DFT results

- RaMn2As2 (I4/mmm): r²SCAN+rVV10 net moment 0.00 μB/atom